With r²SCAN+rVV10, we obtain for the reaction GaCl3(g) + H* → GaCl2* + HCl(g) (exchange with a surface group; the two bonds swap partners) at a surface Si atom on (111) face of silicon capped with hydrogen atoms (cell cross-section 1.15 nm² parallel to the surface) a new Ga-Si bond length in the product of 2.37 Å.